Calculated properties

When hcp Ca (space group P63/mmc) is calculated with optB86b-vdW, the density of states within about 0.2 eV of the Fermi energy is 1.395 states/eV per atom and the average vF is 3.265 10⁵ m/s. We ran LDA on the (110) Fe4NiPt surface (space group Pmmm) (4.2-Å-thick slab) and found that its density of states within about 0.2 eV of the Fermi energy is 1.167 states/eV per atom and its maximum site-projected spin moment is 2.877 Bohr magnetons. We ran PBEsol on Ba2SrFeO6 (space group I4/m) and found that its density of states within about 0.2 eV of the Fermi energy is 0.469 states/eV per atom, its spin polarization P close to the Fermi level is -95.72 % and its maximum site-projected spin moment is 2.236 Bohr magnetons. When the (010) B2CY surface (space group Pbam) (3.4-Å-thick slab) is calculated with r²SCAN, the density of states within about 0.2 eV of the Fermi energy is 0.446 states/eV per atom. We ran r²SCAN on the (10-11) Cu2Ir3 surface (space group R-3m) (4.6-Å-thick slab) (remark: doubtful: the cells may differ in a second way, such as a distortion that only some of them made, so their differences needn't come from the stated change) and found that its density of states within about 0.2 eV of the Fermi energy is 1.275 states/eV per atom. When AlCuZn2 (space group I4/mmm) is calculated with v2-sregTM, the density of states within about 0.2 eV of the Fermi energy is 0.319 states/eV per atom and the average vF is 10.92 10⁵ m/s. We ran r²SCAN on the (101) Ca4Mg surface (space group I4/m) (11.1-Å-thick slab) and found that its density of states within about 0.2 eV of the Fermi energy is 1.123 states/eV per atom. We ran rVV10 on the (001) surface of Pd4Te (space group P-421c) (14.4 Å film) and found that its density of states within about 0.2 eV of the Fermi energy is 0.633 states/eV per atom. We ran r²SCAN on a film with its surfaces parallel to the (100) planes of Hf2IrSi2 (ca. 8 Å thick, in the ordered crystal's own setting, outermost Ir sites occupied by Co) and found that its density of states within about 0.2 eV of the Fermi energy is 0.571 states/eV per atom, its spin polarization P close to the Fermi level is 4.80 % and its maximum site-projected spin moment is 1.410 Bohr magnetons. We ran PBEsol on the (110) surface of Zr5Zn (space group P4/mmm) (8.9 Å film) and found that its density of states within about 0.2 eV of the Fermi energy is 1.459 states/eV per atom. We ran PBEsol on CaSr4Zn (space group P4/mmm) and found that its density of states within about 0.2 eV of the Fermi energy is 1.134 states/eV per atom, its Hill-averaged shear modulus GH is 10.47 GPa, its Hill Young's modulus EH is 25.95 GPa, its c11 is 37.86 GPa, its c12 is 1.46 GPa and its c13 is 11.57 GPa. When Ni4PdPt3 (space group P4mm) is calculated with r²SCAN, the density of states within about 0.2 eV of the Fermi energy is 0.984 states/eV per atom, the spin polarization P close to the Fermi level is -63.75 % and the maximum site-projected spin moment is 1.007 Bohr magnetons. When the (110) AgAuLa2Mg4 surface (space group Amm2) (9.9-Å-thick slab) is calculated with r2SCAN+SOC, the density of states within about 0.2 eV of the Fermi energy is 0.706 states/eV per atom. When the (100) Cu2Ni5Ti surface (space group I4/mmm) (7.2-Å-thick slab) is calculated with LDA, the density of states within about 0.2 eV of the Fermi energy is 0.785 states/eV per atom. When the (001) Au2Cu4Pt3 surface (space group C2/m) (15.6-Å-thick slab) is calculated with r²SCAN, the density of states within about 0.2 eV of the Fermi energy is 0.465 states/eV per atom. When the (110) surface of PtNi2CuAl2 (space group P4mm) (6.2 Å film) is calculated with WC (remark: doubtful), the density of states within about 0.2 eV of the Fermi energy is 0.634 states/eV per atom. We ran vdW-DF-cx on the (10-10) InLaRu surface (space group P-62m) (19.3-Å-thick slab) and found that its density of states within about 0.2 eV of the Fermi energy is 0.616 states/eV per atom. When InAl2NAs2 (space group Cm) is calculated with LDA, the density of states within about 0.2 eV of the Fermi energy is 0.073 states/eV per atom. When a film with its surfaces parallel to the (001) planes of CSb2Ti4 (ca. 14 Å thick, in the ordered crystal's own setting, outermost Ti sites occupied by Hf) is calculated with HSE06, the density of states within about 0.2 eV of the Fermi energy is 0.417 states/eV per atom. When the (001) CoPd2 surface (space group I4/mmm) (5.5-Å-thick slab) is calculated with SOGGA, the density of states within about 0.2 eV of the Fermi energy is 1.183 states/eV per atom, the spin polarization P close to the Fermi level is -67.12 % and the maximum site-projected spin moment is 2.094 Bohr magnetons. When FeNi4Pd (space group C2/m) is calculated with OFR2, the density of states within about 0.2 eV of the Fermi energy is 0.840 states/eV per atom, the spin polarization P close to the Fermi level is -65.14 % and the maximum site-projected spin moment is 2.940 Bohr magnetons. We ran LDA on a film with its surfaces parallel to the (100) planes of Ag4Al3 (around 11 Å thick, {211} surface in the parent cubic setting, substitutional Hg on the outermost Ag sites) (remark: doubtful) and found that its density of states within about 0.2 eV of the Fermi energy is 0.285 states/eV per atom. We ran HSE12s on the (110) Al5Ni4Ru surface (space group C2/m) (7.7-Å-thick slab) and found that its density of states within about 0.2 eV of the Fermi energy is 0.354 states/eV per atom. When the (001) In6Pd4Sr surface (space group I-42m) (10.0-Å-thick slab) is calculated with r²SCAN, the density of states within about 0.2 eV of the Fermi energy is 0.567 states/eV per atom. We ran HSE06 on CuSSc2 (space group Cmcm) and found that its density of states within about 0.2 eV of the Fermi energy is 0.394 states/eV per atom. When MnMoNbTa (space group F-43m) is calculated with PBEsol, the density of states within about 0.2 eV of the Fermi energy is 0.709 states/eV per atom, the average vF is 4.501 10⁵ m/s, the Hill-averaged shear modulus GH is 100.4 GPa, the Hill Young's modulus EH is 264.3 GPa, the c11 is 430.8 GPa and the c12 is 143.3 GPa. We ran PBEsol on the (11-20) CSV2 surface (space group R-3m) (4.6-Å-thick slab) and found that its density of states within about 0.2 eV of the Fermi energy is 0.783 states/eV per atom. When the (001) AgSr2 surface (space group C2/m) (15.0-Å-thick slab) is calculated with r²SCAN, the density of states within about 0.2 eV of the Fermi energy is 0.826 states/eV per atom. We ran r2SCAN+SOC on the (100) surface of ZrCuGeAs (space group P4/nmm) (7.4 Å film) and found that its density of states within about 0.2 eV of the Fermi energy is 0.491 states/eV per atom. We ran PBEsol on CuSnZr (space group P63mc) and found that its density of states within about 0.2 eV of the Fermi energy is 0.445 states/eV per atom, its Hill-averaged shear modulus GH is 69.17 GPa, its Hill Young's modulus EH is 173.8 GPa, its c11 is 220.7 GPa, its c12 is 86.24 GPa and its c13 is 76.56 GPa. We ran BEEF-vdW on CoRuSi2Ta2 (space group R-3m) and found that its density of states within about 0.2 eV of the Fermi energy is 0.816 states/eV per atom. We ran HSE06 on the (10-11) CrTa12 surface (space group R-3m) (9.2-Å-thick slab) and found that its density of states within about 0.2 eV of the Fermi energy is 0.650 states/eV per atom.